DFT results

[r2SCAN+D3(BJ)-ATM] ordered Sr₀.₅Ca₀.₅O₂ (C2): static dielectric constant = 8.3
[DFT (PBEsol)] CuScS2 (I-42d), +2.25% shear strain between [001] and [110]: static dielectric constant = 11.5